Simulation summary

1. V2CB (P4/mmm), (110) face, 8.4 Å film: LDA (remark: doubtful: it includes the strain energy of another functional's geometry) γ_surf 1.97 J m⁻²
2. Cs6O2ICl (P-6m2), (11-20) face, 12.2 Å film: LDA conduction band minimum below the vacuum level 1.43 eV
3. ordered Cd0.5Zn0.5Te (R3m), point defect Mn_Zn, 14.3% Mn: PBE unit-cell parameter a 4.529 angstrom, c lattice constant 22.28 angstrom, average distance from the dopant site to its 4 nearest neighbors 2.753 angstrom, ΔV/V (per-atom volumes) 0.328 %
4. Hf2TiMoC4 (C2/m), (010) face, 6.3 Å film: PBE (remark: doubtful: it includes the strain energy of another functional's geometry) γ_surf 3.15 J m⁻²
5. Ti2CN (P4/mmm), (110) surface, 6.4 Å film: PBE average DOS within approximately ±0.2 eV of the Fermi level 0.319 states/eV per atom
6. Co, (110) film, about 9 Å thick: PBEsol average DOS within approximately ±0.2 eV of the Fermi level 1.125 states/eV per atom, spin polarization ratio near the Fermi energy -72.46 %, maximum local spin moment 1.821 Bohr magnetons
7. ordered CsI0.5Br0.5 (P4/mmm): MACE-MPA-0 (machine-learned potential) E_mix (ref. CsBr and CsI, both Pm-3m) 14.85 meV atom⁻¹
8. 4H-SiC, (10-10) face, 5.3 Å film, hydrogen-capped: HSE06 IP 5.76 eV
9. TiSnS3Se (P3m1), point defect Ga_Sn, 1 in 4: PBE+D3(BJ) unit-cell parameter a 3.538 angstrom, c lattice constant 11.29 angstrom, average distance from the dopant site to its 6 nearest neighbors 2.469 angstrom, ΔV/V (per-atom volumes) -3.879 %
10. hcp Ru, (10-10) face, 4.6 Å film: LDA E_vac − EF 5.20 eV; vs experiment: work function = 4.6 eV (single crystal, (10-10) face, recommended from several methods)
11. ordered Mg0.5Zn0.5O (Pmc21), (010) face, 17.0 Å film: HSE06@PBE conduction band minimum below the vacuum level 4.09 eV
12. ScInNb2S4Se4 (Cm), 2D sheet, 2 layers: PBE+D3(BJ) E_vac − EF 5.56 eV
13. AgIn (P-6m2), (11-20) surface, 8.1 Å film: WC (remark: doubtful) average DOS within approximately ±0.2 eV of the Fermi level 0.259 states/eV per atom
14. AlAs, thin (110)-oriented layer, about 14 Å thick: PBE0@PBE conduction band minimum below the vacuum level 4.03 eV
15. ordered Cs0.5K0.5Br (P-3m1), (11-20) face, 9.4 Å film: PBE+D3(BJ) computed band gap 4.06 eV
16. NiCuAl3 (P3m1): PBEsol lowest q = 0 optical phonon frequency ν_opt (minus sign if imaginary) 165.8 cm^-1
17. rock-salt YSb (Fm-3m): HSEsol (remark: doubtful: the step to a band edge, which was taken from another method's bands, may not hold here) computed band gap 0.00 eV
18. D03 Fe3Si, (110) face, 9.9 Å film: LDA average DOS within approximately ±0.2 eV of the Fermi level 1.006 states/eV per atom, spin polarization ratio near the Fermi energy -18.08 %, maximum local spin moment 2.497 Bohr magnetons
19. Zr3Al, thin (0001)-oriented layer, about 10 Å thick, with Hf for the outermost Zr: LDA E_vac − EF 4.39 eV
20. Mg2SnPCl3 (P4/mmm), point defect Sb_Sn, 1 in 4: PBE energy of substitution 1.15 eV
21. Mg2CdZnTe2O2 (Pm): PBEsol incompressibility 61 GPa
22. Co2B (I4/mcm), (101) face, 7.9 Å film: PBEsol average DOS within approximately ±0.2 eV of the Fermi level 1.204 states/eV per atom, spin polarization ratio near the Fermi energy -59.38 %, maximum local spin moment 1.277 Bohr magnetons
23. Ru4CoNiAl6 (Cmmm), (010) surface, 12.4 Å film: PBEsol E_vac − EF 4.87 eV
24. ordered Si0.5Sn0.5 (R-3m), (0001) face, 20.6 Å film, hydrogen-capped: LDA conduction band minimum below the vacuum level 4.13 eV